DFT results

compound; symmetry; case; method; remark; ⁵³Cr A-tensor principal component of smallest magnitude [MHz]; intermediate-magnitude principal value of the ⁵³Cr hyperfine tensor [MHz]; strongest principal component of the chromium-53 hyperfine interaction [MHz]; core-electron part of the ⁵³Cr isotropic HFCC [MHz]
alpha-alumina; R-3c; Cr incorporated on the Al sublattice (CrAl), charge +2, spin 1/2, about C1 symmetry, nucleus: Cr with 6 O at 1.68 to 1.98 Å, part of the defect and with the most spin; HSE06; "transition-metal guests' couplings missed their lab check; the orbital term is left out, and may be large"; -0.45; 5.73; 80.8; 65.3